## Cs2AgBr7 (I4/mmm), with the lattice vectors of Rb2AgBr7
HSE06 results
mean nearest-neighbour distance: 2.800 Å
mean bond length between the Cs site and its 12 nearest neighbours: 4.066 Å

## Hf3Co3GeSi2 (P-6), with the lattice vectors of Ti3Co3GeSi2
r2SCAN results
mean nearest-neighbour distance: 2.415 Å
mean bond length between the Hf site and its 15 nearest neighbours: 2.829 Å

## Ni3Co (P63/mmc), (0001) biaxial strain, ε_∥ = +2.4%, ε_⊥ = 0
PBEsol results
mean nearest-neighbour distance: 2.466 Å
shortest Ni–X distance (X in the first shell): 2.466 Å
d_max from Ni to its first coordination shell: 2.520 Å

## Cu2SiSe3 (Cc), (010) biaxial strain, ε_∥ = -2.4%, ε_⊥ = 0
r2SCAN results
mean nearest-neighbour distance: 2.294 Å
shortest Cu–X distance (X in the first shell): 2.349 Å
d_max from Cu to its first coordination shell: 2.403 Å

## FeTi2Si2 (P4/mbm), (100) biaxial strain, ε_∥ = +1.5%, ε_⊥ = 0
PBEsol results
mean nearest-neighbour distance: 2.407 Å
shortest Ti–X distance (X in the first shell): 2.529 Å
d_max from Ti to its first coordination shell: 3.191 Å

## Sr2ScIn3O8 (R-3m), with the lattice vectors of Sr2In3GaO8
HSE06 results
mean nearest-neighbour distance: 2.172 Å
mean bond length between the Sc site and its 6 nearest neighbours: 2.128 Å

## NpSn3 (Pm-3m), (001) biaxial strain, ε_∥ = +4.5%, ε_⊥ = 0
PBEsol results
mean nearest-neighbour distance: 3.302 Å
shortest Np–X distance (X in the first shell): 3.302 Å
d_max from Np to its first coordination shell: 3.374 Å

## PtNi2In4 (R-3m), +3% uniaxial deformation along [0001], cell otherwise fixed
r2SCAN results
mean nearest-neighbour distance: 2.659 Å
shortest Pt–X distance (X in the first shell): 2.646 Å
d_max from Pt to its first coordination shell: 2.782 Å

## β-caesium tin bromide, with the lattice vectors of CsPbBr3
r2SCAN results
mean nearest-neighbour distance: 3.144 Å
mean bond length between the Sn site and its 6 nearest neighbours: 2.975 Å

## Rb2NaCoH6 (P-3m1), +3.6% shear strain between [0001] and [1-100]
HSE06 results
mean nearest-neighbour distance: 1.882 Å
shortest Rb–X distance (X in the first shell): 2.804 Å
d_max from Rb to its first coordination shell: 3.016 Å

## PdNi6 (R-3m), on the lattice of FeNi6
r2SCAN results
mean nearest-neighbour distance: 2.424 Å
mean bond length between the Pd site and its 12 nearest neighbours: 2.546 Å

## A-type lanthanum(III) oxide, [11-20], [1-100] shear strain component = +5.4%
HSE06 results
mean nearest-neighbour distance: 2.414 Å
shortest La–X distance (X in the first shell): 2.355 Å
d_max from La to its first coordination shell: 2.801 Å

## Fr2NiF5 (P4/mmm), with the lattice vectors of Fr2PdF5
r2SCAN results
mean nearest-neighbour distance: 2.207 Å
mean bond length between the Ni site and its 6 nearest neighbours: 1.932 Å

## HfNi2Ru4Zn (Amm2), -2.25% biaxial strain in the (001) plane, other dimensions held
r2SCAN results
mean nearest-neighbour distance: 2.529 Å
shortest Hf–X distance (X in the first shell): 2.579 Å
d_max from Hf to its first coordination shell: 2.708 Å

## Co2Pt2Ni3Al7 (P4/mmm), +2% biaxial strain in the (001) plane, other dimensions held
PBEsol results
mean nearest-neighbour distance: 2.526 Å
shortest Co–X distance (X in the first shell): 2.486 Å
d_max from Co to its first coordination shell: 2.508 Å

## Zr7W6O30 (P3), with the lattice vectors of Ti7W6O30
r2SCAN results
mean nearest-neighbour distance: 1.922 Å